First-principles data

GaCr3MoSe8 [Cm, monoclinic]
functional: DFT (PBE)
net magnetic moment μ: 0.23 μ_B/atom